Computed values

| crystal | system | method | remark | result |
|---|---|---|---|---|
| CH3F adsorbed on Mo(321) | - | r2SCAN+rVV10//rev-vdW-DF2 | the same calculation in rev-vdW-DF2 missed its lab check | E_ads (negative if bound) -0.63 eV; formation energy relative to CH4(g), HF(g) and H2(g) 0.57 eV |
| HF on hydroxylated rutile SnO2 (110) with 4.7 on-top OH and 4.7 bridging OH groups per nm² | non-dissociative adsorption, θ = 0.78 nm⁻² | r2SCAN+rVV10 | not checked against measurements; partly dissociated, with a bond stretched by over 18%; depends on the slab's thickness | adsorption energy E_ads (negative = exothermic) -0.75 eV |
| CoCp(CO)2 adsorbed on Co/Si-terminated CoSi(100) | - | RPBE//rev-vdW-DF2 | the same calculation in rev-vdW-DF2 missed its lab check | E_ads (negative if bound) -0.79 eV; E_f (vs. Co(s), CH4(g), H2O(g), H2(g)) 9.67 eV |
| PhSH adsorbed on amorphous SiO2 with 4.1 OH per nm² | non-dissociative adsorption, θ = 0.69 nm⁻² | HSE06-D3//r2SCAN+rVV10 | the same calculation in r2SCAN+rVV10 missed its lab check; one small patch, and a learned potential made the glass; the surface is metastable, as it has a lower form | adsorption energy E_ads (negative = exothermic) -1.11 eV |
| benzaldehyde adsorbed on bare θ-TaN(0001), ending in Ta | coverage 1.12 per nm², intact | r2SCAN+rVV10 | this method missed its lab check; the surface is metastable, as it has a lower form | adsorption energy E_ads (negative = exothermic) -6.20 eV |
| H2 adsorbed on the Al/Ni-terminated (110) surface of NiAl precovered with Al at 12.8 nm⁻² | periodic surface cell of 0.94 square nanometres | RPBE//rev-vdW-DF2 | the same calculation in rev-vdW-DF2 missed its lab check on clean surfaces | E_ads (negative if bound) 0.01 eV; adsorption energy relative to that on the clean surface (positive = destabilized) 0.00 eV |
| Co(CO)3(NO) adsorbed on hydroxylated anatase TiO2(001), with 4.7 terminal OH per nm² | coverage 0.78 per nm², intact | r2SCAN+rVV10 | not checked against measurements; the real surface's reconstruction is left out | adsorption energy E_ads (negative = exothermic) -0.59 eV |
| CH3CH2I adsorbed on the Ru(0001) surface precovered with 5.9 × 10^14 CH3/cm² | periodic surface cell of 1.02 square nanometres | RPBE//rev-vdW-DF2 | the same calculation in rev-vdW-DF2 missed its lab check on clean surfaces | E_ads (negative if bound) 0.05 eV; adsorption energy relative to that on the clean surface (positive = destabilized) 0.49 eV |
| IrCp(CO)2 adsorbed on Ir(211) | - | rev-vdW-DF2 | this method missed its lab check; a pose with a barely broken bond is lower; some starts fell apart, so it may be short-lived | E_ads (negative if bound) -4.90 eV; E_f (vs. Ir(s), CH4(g), H2O(g), H2(g)) 5.44 eV |
| MoOI adsorbate on the silicon-terminated (112) face of tetragonal-phase MoSi2 | - | optB88-vdW//rev-vdW-DF2 | the same calculation in rev-vdW-DF2 missed its lab check | E_ads (negative if bound) -5.80 eV; E_f (vs. Mo(s), HI(g), H2O(g), H2(g)) -2.64 eV |
| SiMeCl3 adsorbed on bare Ge(100), with buckled dimers (p(2×2)) | non-dissociative adsorption, θ = 0.78 nm⁻² | r2SCAN+rVV10 | this method missed its lab check; at best metastable, as a reacted form is lower in r2SCAN+rVV10 | adsorption energy E_ads (negative = exothermic) -0.48 eV |
| 1,2,4-triazole adsorbed on TiN(111), with a full layer of O in the places of the next N, and H on one O in three | non-dissociative adsorption, θ = 1.08 nm⁻² | vdW-DF2 | not checked against measurements; an idealized termination | adsorption energy E_ads (negative = exothermic) -0.78 eV |
| MgCp2 adsorbed on Si(100)-(2×1), with one H on each dimer atom | non-dissociative adsorption, θ = 0.85 nm⁻² | rev-vdW-DF2//r2SCAN+rVV10 | not checked against measurements | adsorption energy E_ads (negative = exothermic) -0.47 eV |
| atomic H adsorbed on AlN(10-10), with one F on each top Al and one H on each top N | coverage 1.08 per nm² | RPBE-D3//r2SCAN+rVV10 | not checked against measurements | adsorption energy E_ads (negative = exothermic) -0.08 eV; adsorption energy using one-half the total energy of free H2 as the zero 2.21 eV |
| SiMe3Cl adsorbed on GaN(0001), with OH on three in four of the top Ga atoms and H2O on the rest | non-dissociative adsorption, θ = 0.95 nm⁻² | RPBE-D3//r2SCAN+rVV10 | not checked against measurements; the slab has an unscreened polarization field; the surface is metastable, as it has a lower form; at best metastable, as a reacted form is lower in r2SCAN+rVV10 | adsorption energy E_ads (negative = exothermic) -0.41 eV |
| MeOH adsorbed on bare amorphous InGaZnO4 | non-dissociative adsorption, θ = 0.86 nm⁻² | r2SCAN+rVV10 | not checked against measurements; one small patch, and a learned potential made the glass | adsorption energy E_ads (negative = exothermic) -1.57 eV |
| acetylacetone (enol) adsorbed on hydroxylated monoclinic HfO2(-111), with 2.3 terminal OH, 2.3 bridging OH and 2.3 H2O per nm² | non-dissociative adsorption, θ = 0.76 nm⁻² | ωB97M-V//r2SCAN+rVV10 | not checked against measurements; at best metastable, as a reacted form is lower in r2SCAN+rVV10 | adsorption energy E_ads (negative = exothermic) -1.31 eV |
| XeF2 on fluorinated alpha-Al2O3(0001) with 15.3 bridge-bonded F per nm² | non-dissociative adsorption, θ = 0.73 nm⁻² | RPBE-D3//r2SCAN+rVV10 | not checked against measurements | adsorption energy E_ads (negative = exothermic) -0.22 eV |
| ZnEt2 adsorbed on Si0.5Ge0.5(100)-(2×1), with one H on each dimer atom | non-dissociative adsorption, θ = 0.82 nm⁻² | RPBE-D3//r2SCAN+rVV10 | not checked against measurements; one random arrangement of the alloy; at best metastable, as a reacted form is lower in r2SCAN+rVV10 | adsorption energy E_ads (negative = exothermic) -0.55 eV |
| AsH3 on clean Cu(111) | non-dissociative adsorption, θ = 1.14 nm⁻² | RPBE | the same calculation in r2SCAN+rVV10 missed its lab check | adsorption energy E_ads (negative = exothermic) -0.12 eV |
| Al(CH3CH(CH2)CH3)2I(ads) on Al3Ta(110) (Al termination) | - | RPBE//rev-vdW-DF2 | the same calculation in rev-vdW-DF2 missed its lab check; some starts fell apart, so it may be short-lived | E_ads (negative if bound) -0.23 eV; E_f (vs. Al(s), CH4(g), HI(g), H2(g)) 5.11 eV |
| Al(CH3CH(CH2)CH3)2(acac) adsorbed on Al/Rh-terminated RhAl(110) | acac: acetylacetonate | rev-vdW-DF2 | this method missed its lab check | E_ads (negative if bound) -1.79 eV; E_f (vs. Al(s), CH4(g), H2O(g), H2(g)) 6.75 eV |
| Al(Me-amd)I2 adsorbed on Al/Ir-terminated IrAl(110) | Me-amd: N,N'-dimethylacetamidinate | RPBE//rev-vdW-DF2 | the same calculation in rev-vdW-DF2 missed its lab check; an adsorbate has partly split; some starts fell apart, so it may be short-lived | E_ads (negative if bound) -0.53 eV; formation energy referenced to solid Al and gas-phase CH4, NH3, HI and H2 1.69 eV |
| pyridine adsorbed on fluorinated monoclinic ZrO2(-111), with 18.0 F per nm² | non-dissociative adsorption, θ = 0.75 nm⁻² | HSE06-D3//r2SCAN+rVV10 | not checked against measurements; the surface is metastable, as it has a lower form; a bond of the surface opens | adsorption energy E_ads (negative = exothermic) -1.46 eV |